formula, system, method, remark, QTAIM charge of the attacked Sn center [e], Bader charge of the leaving oxygen [e], partial charge (Bader) on the molecule's N [e], atoms-in-molecules (AIM) net charge of the transferred hydrogen [e]
ZnSnO₃ (amorphous), "reaction Sn-O + NH3 → Sn-NH2 + H-O of one molecule with one Sn-O bond, at one 1.96 Å bond picked for a low transition state, with the attacked Sn bonded to 5 O, and the leaving O to 1 Sn and 2 Zn at angles of 110° and 112° to the bond, at the transition state", r2SCAN+rVV10, a learned potential made the glass; other bonds change too; the attacked bond doesn't fully break; a higher saddle may lie on the way, 2.47, -1.30, -1.48, 0.58
amorphous SnO2, "reaction Sn-O + NH3 → Sn-NH2 + H-O of one molecule with one Sn-O bond, at one 2.01 Å bond picked for a low transition state, with the attacked Sn bonded to 6 O, and the leaving O to 3 Sn at angles of 132° and 138° to the bond, with the molecule beside it, before it reacts", r2SCAN+rVV10, a learned potential made the glass; other bonds change too, 2.56, -1.25, -1.35, 0.48